With r2SCAN+rVV10, we obtain for wurtzite GaN with Ca on 8.33% of the cation sites and Hf on 8.33% of the cation sites ((0001) film at +2% biaxial strain, one quasi-random Ga40Ca4Hf4N48 cell) an average first-shell bond length of Ca of 2.289 Å.